DFT results

K2CeP2O8 in I41/amd
functional: rVV10
formation energy per atom: -2.7 eV per atom

L12 IrMn3
functional: PBEsol
formation energy per atom: -0.1 eV per atom